Simulation summary

## gaseous 4-methylamino-3-penten-2-one (Hacnac), C atom (bonded to N and 2 C), isolated molecule
RPBE ΔSCF on r2SCAN+rVV10 geometries results
carbon 1s ionisation energy referred to the vacuum level and calibrated against one measured line: 291.57 eV
XPS chemical shift of C 1s vs. C bonded to 4 H in CH4(g): 0.73 eV